According to RPBE//r²SCAN+rVV10, the reaction SiH2Cl2(g) → SiHCl2* + H* (dissociative adsorption) at two top atoms that surface each other across a trough (bare Si and bare Si) on otherwise H-covered Si(110) (1.25 nm² cell) (remark: not checked against measurements) has a pre-reaction adsorption energy, negative when bound of 0.22 eV and a reaction energy relative to the separated reactants of -1.66 eV.